Calculated properties

1. B1 Ba2 Ge2 Ir2 (010) (space group C2/m, monoclinic), 4.3 Å slab: r2SCAN vacuum work function 3.60 eV
2. K1 S2 Ti1 (11-20) (space group R3m, rhombohedral), 5.3 Å slab: TM vacuum work function 2.98 eV
3. Al1 Si1 Ta4 (100) (space group I422, tetragonal), 6.2 Å slab: r2SCAN vacuum work function 3.85 eV
4. ordered Mg1.5Zn1.5La (11-20) (space group R3m, rhombohedral), 5.0 Å slab: HSE06 vacuum work function 3.33 eV
5. C1 Mo1 Ti1, (11-20)-oriented film, ~8 Å thick: PBEsol vacuum work function 3.42 eV
6. Ni1 Ti2 (101) (space group I4/mcm, tetragonal), 13.2 Å slab: HSE06 vacuum work function 3.71 eV
7. YRh2Zn2 (space group P4/mbm), (100) surface, 10.8 Å film: LDA vacuum work function 4.21 eV
8. Sr2Mn3As2O2 (space group I4/mmm), (100) surface, 3.9 Å film: vdW-DF vacuum work function 2.51 eV
9. NbV2Ga2, (001) film, about 10 Å thick ({110} on the underlying tetragonal axes): r2SCAN (remark: doubtful) vacuum work function 3.46 eV
10. As2 S1 Te2, Te-site Sb (site 1 of 2) in a sheet, substitution level 1/12: HSE06 (remark: doubtful) vacuum work function 5.31 eV
11. Ag1 Pd5, (010)-oriented film, ~12 Å thick, outermost Pd replaced by Pt: r2SCAN vacuum work function 5.84 eV
12. Ba1 In2 Rh1, (001)-oriented film, ~8 Å thick, outermost In replaced by Ga: SCAN+rVV10 vacuum work function 3.71 eV
13. Ag1 Co3 Ni2 (11-20) (space group P-6m2, hexagonal), 6.4 Å slab: HISS (remark: doubtful: the cells may be in different spin or electronic states, so their differences needn't come from the stated change) vacuum work function 4.08 eV
14. Hf3 In3 Pd2 (10-10) (space group P-62m, hexagonal), 19.3 Å slab: TASK vacuum work function 3.80 eV
15. Ir3 Rh1 (0001) (space group P63/mmc, hexagonal), 6.6 Å slab: LDA vacuum work function 5.66 eV
16. Au1 Ga5 Ti6 (001) (space group Immm, orthorhombic), 11.8 Å slab: HSE06 vacuum work function 4.21 eV
17. Ca3 In4 Mg1 (110) (space group P4/mmm, tetragonal), 7.9 Å slab: PBEsol (remark: doubtful: the cell's symmetry or starting geometry may have kept it from a lower structure) vacuum work function 3.51 eV
18. Nb2 W5 (0001) (space group R-3m, rhombohedral), 19.3 Å slab: r2SCAN vacuum work function 4.25 eV
19. Fe1 Rh3 Sc4 (100) (space group I4/mmm, tetragonal), 4.5 Å slab: HSE06 (remark: doubtful) vacuum work function 3.41 eV
20. Ta5Fe (space group P4/mmm), (110) surface, 9.0 Å film: HSE06 vacuum work function 4.74 eV
21. Ca1 Ga1 In1 La1 (110) (space group F-43m, cubic), 5.3 Å slab: HSE06 vacuum work function 3.31 eV
22. Pt4CuGa (space group C2/m), (100) surface, 11.0 Å film: PBEsol vacuum work function 5.66 eV
23. Ag4 Al1 Cu3 (11-20) (space group R3m, rhombohedral), 7.0 Å slab: HSE06 vacuum work function 4.11 eV
24. Mg3 Pt1 Si2 Y3 (10-10) (space group P-62m, hexagonal), 18.6 Å slab: HSE06 vacuum work function 2.88 eV